Computed values

## gaseous MoCpMe2, name: (cyclopentadienyl)dimethylmolybdenum
PBE0-D3(BJ)//ωB97X-D3(BJ) results
remark: not checked against measurements; a ground state's spin is unsure
ionisation energy (vertical): 6.90 eV
adiabatic ionisation potential (AIP): 6.15 eV
EA_vert: 0.56 eV
adiabatic electron affinity EA_ad: 0.66 eV
first VDE of the corresponding monoanion: 0.71 eV

## α-cristobalite SiO2(101) with 4.9 single silanols per nm², after adsorbing 1.2 HF per nm², reaction HF(g) → HF(surface, split or whole), 1.63 nm² cell
RPA@PBEsol//r2SCAN+rVV10 results
remark: not checked against measurements
integral reaction energy at this coverage, averaged from zero coverage: -0.93 eV

## a Si dangling bond (backed by two Si and one O) near the interface of HfO2 on Si(001), 0.6 Å into the Si from interface 2, the lower (001) face of Si against HfO2
TASK results
remark: one site in one model; one charge is only metastable; the same calculation in HSE06 failed its lab check
+1/0 trap level above the silicon valence band edge: -0.09 eV

## unimolecular decomposition of the free AlClBr cation to Br + AlCl⁺
ωB97M-V//ωB97X-D3(BJ) results
remark: not checked against measurements
ΔE of dissociation at 0 K: 3.78 eV

## a-InGaZnO₄ at a low density of 5.24 g/cm³, O atom (bonded to 4 In; 2.92 Å from the defect) at an O vacancy (charge +2; the missing O was bonded to 2 In and 1 Ga; nearest metals In at 2.4 Å, Ga at 2.5 Å, In at 2.6 Å, Ga at 3.2 Å and In at 3.4 Å)
LAK on r2SCAN geometries results
remark: such values missed their lab check; a learned potential made the glass
¹⁷O C_Q: -2.40 MHz

## the reaction Ru(EtCp)(dmpd)* → Ru(CH3C(CH)CHC(CH2)CH3)(EtCp)* + H* on Ru(0001) precovered with 0.6 (EtCp) per nm², 1.59 nm² cell, dmpd: 2,4-dimethylpentadienyl
rev-vdW-DF2 results
remark: this method missed its lab check on clean surfaces' barriers; any barrier to entering the layer is left out
transition-state energy referenced to the vapour-phase reactant: -0.89 eV

## c-boron nitride, Mg-for-B substitution, charge -1, atom: N with 3 B at 1.50 Å and 1 Mg at 1.82 Å, 1.8 Å from the defect
r2SCAN ΔSCF results
remark: such values missed their lab check
binding-energy shift of the N 1s photoemission peak from its position in the defect-free material: -2.02 eV
initial-state term of ΔEB(N 1s) (defective minus perfect crystal): -2.28 eV
final-state term of the N 1s CLS (referenced to the defect-free bulk): 0.26 eV

## dinickel silicide [#62], O in an interstitial position
PBEsol + defect scattering theory results
remark: not checked against measurements
Δρ0,avg/c in the dilute limit: 23.3 μΩ cm per at.%

## HfO₂:(La,Ta) in the polar Pca2₁ phase, on 6.25% and 6.25% of cation sites respectively, ε_biax = -2%, (001) film, one Hf₂₈La₂Ta₂O₆₄ SQS, monodomain, axes: 1 long, 3 along P (P = 0 in fluorite)
DFT-LDA results
remark: not checked against measurements
piezoelectric stress coefficient e33: -1.11 C/m²
piezoelectric stress coefficient e31: -0.81 C/m²
piezoelectric stress coefficient e32: -1.27 C/m²
piezoelectric stress coefficient e15: 0.04 C/m²
piezoelectric stress coefficient e24: 0.95 C/m²

## elemental silicon, substitutional Ag atom adjacent to H in an interstitial position, charge +1, spin 1/2, about C1 symmetry, nucleus: Si with 4 Si at 2.35 to 2.36 Å, 3.75 Å from the atom with the most spin
r2SCAN on HSE06 geometries results
remark: the isotropic part lacks core polarization
isotropic hyperfine constant a(²⁹Si): -22.8 MHz
b(²⁹Si) (A∥ = a + 2b): -4.95 MHz

## reaction 1/2 [RhCl(PF3)2]2(g) + 1/6 SiH4(g) → Rh(s) + 2 PF3(g) + 1/6 SiCl2(g) + 2/3 HCl(g)
ωB97M(2) with measured sublimation enthalpies results
remark: the same calculation in ωB97M-V missed its lab check
enthalpy of reaction at 298 K: 1.07 eV

## gaseous SnF2Br⁺, singlet, cation of: bromodifluorotin
ωB97X-D3(BJ) results
central atom–ligand distance d(Sn–F): 1.849 angstrom
r(Sn-Br): 2.332 angstrom
Br–Sn–F interatomic angle: 125 degrees
angle F-Sn-F: 110 degrees